At the DFT-r2SCAN level, Ga2O3 in C2/m, No. 12 (beta gallium oxide type, a longest, b shortest, beta = 104 deg, shear loading on (100) parallel to [00-1], all other strains free to relax) (remark: on a coarse k-mesh that may miss the band edges) shows a band-gap energy at the highest point of the r2SCAN stress–strain curve of 2.18 eV. According to HSE06 on r²SCAN geometries, Si in Fd-3m, No. 227 ([100] tensile test at a constant confining pressure of 8 GPa, other stresses relaxed, stress and strain measured from the hydrostatically compressed state) (remark: past the first instability in r2SCAN; on a coarse k-mesh that may miss the band edges) has a band-gap energy at the highest point of the r2SCAN stress–strain curve of 0.00 eV. At the DFT-r2SCAN level, mode I cleavage on (10-10) in AlN in P6_3mc, No. 186 (B4 structure, cut through a 1.79 Å interplanar gap, each side ending in Al and N atoms) (remark: on a k-mesh that may miss the band edges) shows a computed E_g in the large-separation limit of rigid cleavage of 1.82 eV. At the DFT-HSE06 level, the Σ3 (110)/(114)[1-10] asymmetric tilt grain boundary in diamond-cubic Ge (remark: from thin grains and few k-points, so it can be tenths of an eV off; the two grains' band edges are offset, which narrows the gap; may depend on the cell's size) shows a computed E_g of 0.00 eV. According to DFT-r2SCAN, GaAs in F-43m (in shear on (001) along [110], other stresses relaxed) (remark: on a k-mesh that may miss the band edges) has a computed bandgap under a shear strain of 17.5% of 0.00 eV, a computed bandgap under a shear strain of 21% of 0.00 eV, a computed bandgap under a shear strain of 24.5% of 0.00 eV, a computed bandgap under a shear strain of 28% of 0.00 eV, a computed bandgap under a shear strain of 31.5% of 0.00 eV and a computed bandgap under a shear strain of 35% of 0.00 eV.